According to r²SCAN, Pd7Bi (Fm-3m) has a states at the Fermi level of 1.18 per eV per atom.
At the r²SCAN+rVV10 level, Sc6GaTe5 (C2/m) shows a states at the Fermi level of 0.55 per eV per atom.
According to r²SCAN, YSc5 (Cm) has a states at the Fermi level of 0.86 per eV per atom.
At the r²SCAN+rVV10 level, Ag3Po2Cl2 (C2/m) shows a states at the Fermi level of 0.44 per eV per atom.
According to r²SCAN, TlMnZrS3 (Cmcm) has a states at the Fermi level of 0.25 per eV per atom.
At the r²SCAN+rVV10 level, Hg2CdTeSe2 (Cmc21) shows a states at the Fermi level of 0.002 per eV per atom.
According to r²SCAN, La4IrSn3 (Pmm2) has a states at the Fermi level of 0.80 per eV per atom.
According to r²SCAN, NaSrZn2F8 (I-4) has a states at the Fermi level of 0.67 per eV per atom.
According to r²SCAN, ScW2Mn9 (C2) has a states at the Fermi level of 0.71 per eV per atom.
According to r²SCAN, fcc Pr (Fm-3m) has a states at the Fermi level of 1.38 per eV per atom.
At the r²SCAN+rVV10 level, Ag2MgCl5 (C2/m) shows a states at the Fermi level of 0.33 per eV per atom.
At the r²SCAN level, ZrTi2In5 (I4/mmm) shows a states at the Fermi level of 0.45 per eV per atom.